the aqueous cleavage of the Si-Si bond of Si(OH)F-Si on an edge of a ten-atom cage cut from silicon and capped with H, as on a (100) face (a cluster model of silicon) by acid hydrolysis with H3O⁺ (3 additional explicit H₂O, etchant at 1 mol L⁻¹, associative reaction path) was studied in LC-ωPBE-D3(BJ)/SMD//B3LYP-D4 (remark: this method missed its lab check; probably too high, as the hydronium must stay beside the bond), where its free energy of the product complex with respect to the isolated reactants at 25 °C equals -37.7 kJ mol⁻¹.
aqueous-phase scission of the Si-N linkage of the cluster Si(NHSiH3)(NH2)2-NH2 (model for Si3N4) by HO2⁻, keeping the anion's O-O bond unbroken (3 additional explicit H₂O, etchant at 1 mol L⁻¹, associative reaction path) was studied in B3LYP-D4/C-PCM (remark: this method missed its lab check; ωB97M-V's Si-N barriers are far below those from measured etch rates), where its free energy difference at 25 °C between the two points that fix the ωB97M-V barrier (upper minus lower) equals 47.9 kJ mol⁻¹.
Sn on Hf's site next to Sn on Hf's site in monoclinic HfO2 (space group P21/c) (charge -1, spin 1/2, about C1 symmetry) was studied in PBEsol on HSE06 geometries (remark: this charge is never the stable one), where its total hafnium spin population equals 0.10 electrons, its total oxygen spin population equals 0.54 electrons and its total tin spin population equals 0.36 electrons.
Within RPBE//r2SCAN+rVV10, the reaction PH2C(CH3)3(g) → PHC(CH3)3* + H* (dissociative adsorption) at the two atoms of one dimer (bare As and bare As) on c(4×4)β reconstruction of clean AlAs(001) (middle dimer of its block, 1.28 nm² cell) (remark: not checked against measurements; other bonds change too) is found to have a product energy relative to the isolated reactants of 1.64 eV.
Within DFT (r2SCAN), an O atom (bonded to 2 In and 1 Zn; 2.80 Å from the defect) at an O vacancy with one H 2.6 Å away (charge -1; as H on metal; the missing O was bonded to 2 In and 1 Zn; the metals nearest to the vacant site are Zn at 1.7 Å, In at 1.7 Å, In at 1.9 Å, In at 3.2 Å and Zn at 3.7 Å) in amorphous indium zinc oxide with an atomic In:Zn ratio of 1:2 (remark: such values missed their lab check; a learned potential made the glass; metals trap two of the electrons, and in HSE06 such forms are almost never as stable as charge +1) is found to have a nuclear quadrupole coupling constant C_Q of ¹⁷O of 5.72 MHz and an EFG asymmetry parameter η of 0.72.
The band of the skeletal bend at CH bonded to two C and Ru (mixed with the skeletal bend at Ru bonded to five C and four Ta; bend of CH bonded to two C and Ru; the higher in wavenumber of 2 such; 2 modes per cell) at the reacting site after the step RuCp2 → Ru(C5H5)* + C5H5* on bare tantalum (110) substrate (cell area 1.2 nm²) was studied in DFT-PBEsol (remark: not checked against measurements; the product may have lower forms), where its infrared intensity I_⊥ (per cell, field perpendicular to the surface plane) equals 0.1 km/mol.
Within PBEsol + Kubo-Greenwood, randomly placed Cu atoms on W sites in WC (space group P-6m2) (11.8 per 100 lattice sites, or 24% of the W sites, atoms at rest, averaged over directions) is found to have a residual electrical resistivity of 255 μΩ-cm and a ρ_res/c (c = defect concentration) of 22 μΩ cm per % of sites.
Interstitial Ru in 4H-SiC (space group P63mc) (net spin 1 μB at charge +1 and 0 μB at charge 0, in a metastable form at charge 0) was studied in hybrid DFT (HSE06) (remark: one charge is never the lowest (negative U); a lower electronic state was found; such values missed their lab check), where its E(q = +1, R_eq of q = 0) − E(q = +1, R_eq of q = +1) equals 0.81 eV, its Huang–Rhys factor S for relaxation in charge state +1 from the geometry of charge state 0 equals 31, its effective phonon energy at charge +1, +1/0 configuration coordinate equals 24 meV, its E(q = 0, R_eq of q = +1) − E(q = 0, R_eq of q = 0) equals 0.55 eV, its Huang–Rhys factor S for relaxation in charge state 0 from the geometry of charge state +1 equals 19 and its effective phonon energy at charge 0, +1/0 configuration coordinate equals 25 meV.